revTPSS run on BAlN2 (P-4m2, #115) finished: electron effective mass = 0.41 m_e
LDA run on GaAl2P3 (I-4m2), -1% biaxial strain in the (100) plane finished: electron effective mass = 0.33 m_e